wurtzite AlN [P63mc], nitrogen–hafnium defect pair (N_i–Hf_Al), charge +1, spin 1/2, about C1 symmetry, nucleus: Al with 4 N at 1.86 to 1.89 Å, 5.21 Å from the atom with the most spin
functional: PBEsol on HSE06 geometries
quadrupole coupling eQVzz/h of ²⁷Al: 2.25 MHz
net spin on the atom (in its Voronoi cell): 0.005 electrons

α-Al2O3 [R-3c], Ca on Al's site next to interstitial H, charge +2, spin 1, about C1 symmetry, nucleus: Al with 6 O at 1.80 to 2.19 Å, 2.19 Å from the atom with the most spin
functional: r2SCAN on HSE06 geometries
quadrupole coupling eQVzz/h of ²⁷Al: -6.55 MHz
net spin on the atom (in its Voronoi cell): -0.005 electrons